Calculated properties

At the transition-state theory on r²SCAN+rVV10 level, the reaction Mo(MeCp)(CO)2(NO) → O* + C8H7MoNO2* (Mo(MeCp)(CO)2(NO) = dicarbonyl(methylcyclopentadienyl)(nitrosyl)molybdenum) at a full inhibitor layer of acetic acid (bound by AcOH → C2H3O2* + ½ H2; 7.4 per nm²), less one molecule per cell, on clean (110) facet of W (1.48 nm² cell, gas at 10 Pa) (remark: not checked against measurements; a product has no bond to the surface, and might desorb; its electronic state is in doubt; with estimated vibrations) shows a log10 of the reverse rate constant in s⁻¹ (250 °C) of -11.1.
At the transition-state theory on ωB97M-V//r²SCAN+rVV10 level, the reaction O-H* + Ru(EtCp)2 → O-Ru(EtCp)* + EtCpH (Ru(EtCp)2 = bis(ethylcyclopentadienyl)ruthenium) on amorphous HfO2 surface with an OH density of 6.7 nm⁻² (1.19 nm² cell, gas at 10 Pa) (remark: r2SCAN+rVV10 missed its lab check on sticking probabilities; one patch of a glass that a learned potential made) shows a log10 of the reverse rate constant in s⁻¹ (250 °C) of 6.3 and a log10 of the reaction probability per collision (250 °C) of -15.1.
According to transition-state theory on r²SCAN+rVV10, the reaction [C5H7O2]* + Hf(NMe2)4 → NMe2* + [C5H7O2]Hf(NMe2)3* (Hf(NMe2)4 = tetrakis(dimethylamido)hafnium) at a full inhibitor layer of acetylacetone (enol) (bound by Hacac → C5H7O2* + ½ H2; 3.4 per nm²), less one molecule per cell, on clean TiN(100) surface (1.78 nm² cell, gas at 10 Pa) (remark: not checked against measurements; other bonds change too; with estimated vibrations) has a log10 of the reverse rate constant in s⁻¹ (250 °C) of 2.2.
At the transition-state theory on r²SCAN+rVV10 level, the reaction RuCp2 → C10H9Ru* + H* (by C-H scission; RuCp2 = bis(cyclopentadienyl)ruthenium) on bare Ru(0001) (1.01 nm² cell, gas at 10 Pa) (remark: this method missed its lab check on sticking probabilities; a higher saddle may lie on the way) shows a log10 of the reverse rate constant in s⁻¹ (250 °C) of 7.5 and a log10 of the reaction probability per collision (250 °C) of 0.0.
At the transition-state theory on optB88-vdW//r²SCAN+rVV10 level, the reaction HfCp(NMe2)3 → C11H22HfN3* + H* (by C-H scission; HfCp(NMe2)3 = (cyclopentadienyl)tris(dimethylamido)hafnium) at a full inhibitor layer of butanethiol (bound by BuSH → C4H9S* + ½ H2; 6.1 per nm²), less one molecule per cell, on clean (111) facet of Cu (1.48 nm² cell, gas at 10 Pa) (remark: not checked against measurements; a product has no bond to the surface, and might desorb; a surface atom is drawn up, over an unknown barrier; an unconfirmed saddle; with estimated vibrations) shows a log10 of the reverse rate constant in s⁻¹ (250 °C) of 12.7.
According to transition-state theory on rev-vdW-DF2//r²SCAN+rVV10, the reaction C6H17N2Si* + H2 → SiMe2(NMe2)2 + H* at a full inhibitor layer of bis(dimethylamino)dimethylsilane (bound by SiMe2(NMe2)2 → SiC6H17N2* + ½ H2; 2.0 per nm²) on clean (110) facet of Mo (1.54 nm² cell, gas at 10 Pa) (remark: r2SCAN+rVV10 missed its lab check on layers' densities and losses; a barrierless path may exist; a higher saddle may lie on the way) has a log10 of the reverse rate constant in s⁻¹ (250 °C) of 10.8 and a log10 of the reaction probability per collision (250 °C) of -2.7.
At the transition-state theory on optB88-vdW//r²SCAN+rVV10 level, the reaction O-H* + WF6 → O-WF5* + HF on amorphous Al2O3 with 7.2 OH per nm² (1.11 nm² cell, gas at 10 Pa) (remark: r2SCAN+rVV10 missed its lab check on sticking probabilities; a higher saddle may lie on the way; one patch of a glass that a learned potential made; other bonds change too; the slab has a lower form) shows a log10 of the reverse rate constant in s⁻¹ (250 °C) of 7.7 and a log10 of the reaction probability per collision (250 °C) of -0.1.
According to transition-state theory on rev-vdW-DF2//r²SCAN+rVV10, the reaction [C4H9O3P]H* + Hf(OtBu)4 → [C4H9O3P]Hf(OtBu)3* + tBuOH (Hf(OtBu)4 = tetrakis(tert-butoxo)hafnium) at a full inhibitor layer of butylphosphonic acid (bound by BuPO3H2 + OH* → PC4H10O3* + H2O; 3.4 per nm²) on amorphous SiO2 with 4.1 OH per nm² (1.45 nm² cell, gas at 10 Pa) (remark: not checked against measurements; a chelated product may be lower; from a constrained structure, not a true saddle; one patch of a glass that a learned potential made; the slab has a lower form; the top may be a constrained point on the way into the layer; with estimated vibrations) has a log10 of the reverse rate constant in s⁻¹ (250 °C) of 12.5.
At the transition-state theory on rev-vdW-DF2//r²SCAN+rVV10 level, the reaction N-H* + GeCl4 → N-GeCl3* + HCl on amorphous Si3N4 surface with 4.3 NH2 nm⁻² and 4.3 NH nm⁻² (1.16 nm² cell, gas at 10 Pa) (remark: this method missed its lab check on sticking probabilities; its edge-sharing tetrahedra may be unusually reactive; one patch of a glass that a learned potential made; the adsorbed by-product has given its proton to another atom; the slab has a lower form) shows a log10 of the reverse rate constant in s⁻¹ (250 °C) of 11.3.